1. Sc2SiGeO7 (space group Cm, No. 8): revPBE (remark: doubtful) directionally averaged hole effective mass (harmonic mean) 3.211 m_e
2. Sc4InAlGa2N8 (space group P2/m, No. 10): GGA-PBEsol directionally averaged hole effective mass (harmonic mean) 0.275 m_e, G_VRH 136.2 GPa, Young's modulus E in the Hill approximation 329.2 GPa, highest Γ-point phonon frequency of the simulation cell 683.4 cm^-1
3. CsKCd2Cl6 (space group Fm-3m, No. 225): TPSS (remark: doubtful) directionally averaged hole effective mass (harmonic mean) 0.586 m_e
4. HgZn2S2Se (space group Imm2, No. 44): GGA-PBEsol (remark: doubtful) directionally averaged hole effective mass (harmonic mean) 0.211 m_e
5. NaLiTaNbO6 (space group R3, No. 146): GGA-PBEsol directionally averaged hole effective mass (harmonic mean) 2.721 m_e, enthalpy of mixing ΔH_mix from the R3 end members Li2TaNbO6 and Na2TaNbO6 17.36 meV atom⁻¹
6. HfSn2S5Se (space group Cm, No. 8), 2D slab, N = 2 layers: r2SCAN+D3(BJ) directionally averaged hole effective mass (harmonic mean) 0.394 m_e
7. Sc3AlIn2N6 (space group C2/m, No. 12): vdW-DF-cx directionally averaged hole effective mass (harmonic mean) 0.695 m_e
8. Al4PBi2Sb (space group I-42m, No. 121): GGA-PBE directionally averaged hole effective mass (harmonic mean) 0.123 m_e